## a 6-atom Ru cluster on Pt(111), lowest form found, unreacted with the surface
r²SCAN+rVV10 results
remark: this method missed its lab check; includes a change of the slab's own moment; the program warned about an electronic state
binding energy per atom against isolated adatoms (positive if bound): 0.57 eV
energy to detach one atom as an isolated adatom: 0.88 eV

## the gas-phase reaction Ti(NMe2)3(OMe) → Ti(NMe2)3 + OMe
PBE0-D3(BJ) results
remark: not checked against measurements
bond dissociation enthalpy at 298 K: 414.5 kJ/mol
reaction entropy at 298 K and 1 bar: 148 J/(mol K)